Calculated properties

We ran rev-vdW-DF2 on an ordered monolayer of the amine C18H39N (R-NH2 → RNH2*, R = octadecyl) on bare (111)-oriented aluminum surface (molecules packed at 3.63 per nm², 1 to a cell) (remark: this kind of calculation missed its lab check) and found that its monolayer thickness (from the uncoated surface's top atom to the molecules', not counting H) is 17.3 Å.

When an ordered monolayer of the phosphonic acid C12H24F3O3P (R-PO(OH)2 → RPO3H* + ½ H2, R = 12,12,12-trifluorododecyl) on bare (111)-oriented gold surface (molecules packed at 3.92 per nm², 2 to a cell) is calculated with rev-vdW-DF2 (remark: this kind of calculation missed its lab check; without the herringbone reconstruction), the monolayer thickness (from the uncoated surface's top atom to the molecules', not counting H) is 15.3 Å.

We ran rev-vdW-DF2 on an ordered monolayer of the carboxylic acid C13H23F3O2 (R-COOH → RCOO* + ½ H2, R = 12,12,12-trifluorododecyl) on bare (111)-oriented silver surface (molecules packed at 3.97 per nm², 2 to a cell) (remark: this kind of calculation missed its lab check) and found that its monolayer thickness (from the uncoated surface's top atom to the molecules', not counting H) is 14.8 Å.

We ran rev-vdW-DF2 on an ordered monolayer of the amine C8H19N (R-NH2 → RNH2*, R = octyl) on bare (10-10) surface of AlN (molecules packed at 4.32 per nm², 2 to a cell) (remark: this kind of calculation missed its lab check; protons moved, so the layer isn't quite the equation's product) and found that its monolayer thickness (from the uncoated surface's top atom to the molecules', not counting H) is 9.8 Å.